At the rev-vdW-DF2 level, the transition state for diffusion of O into the Pt(111) surface (the most weakly bound atom of an adsorbed layer of 10.6 O atoms/nm² (5 per cell), with the others left on the surface, between its most stable site up to 2.15 Å deep and that 2.15 to 4.3 Å deep) (remark: the layer reconstructs the surface, and other reconstructions may be lower; the saddle leads to a state with a displaced host atom) shows a smaller of the two oxygen normal-mode frequencies transverse to the reaction path with the host immobilized of 345 cm^-1 and a frequency ν of the stiffer of the two O vibrations perpendicular to the diffusion path, host held fixed of 478 cm^-1.